First-principles data

compound; symmetry; system; theory; remark; ΔE_f [eV]
bcc tantalum metal; -; neutral tantalum self-interstitial (Ta_i), 32-atom supercell, referenced to the pure elements; DFT-PBEsol; doubtful; 7.1
tetragonal GaBSb2; P-4m2, No. 115; neutral antimony on the gallium site (Sb_Ga), 64-atom supercell, referenced to the pure elements; SevenNet-0+D3(BJ) (machine-learned potential); -; 0.6
monoclinic Pt3TeS3Se2; Cm, No. 8; neutral selenium on the sulfur site (Se_S) (site 2 of 3), 27-atom supercell, referenced to the pure elements; DFT-PBE; doubtful: it includes the strain energy of another functional's geometry; 0.1
trigonal GeSi3C3Sn; P3m1, No. 156; neutral carbon vacancy (V_C) (next to 3 Si and 1 Sn), 32-atom supercell, referenced to the pure elements; DFT (LDA); doubtful: it includes the strain energy of another functional's geometry; 1.4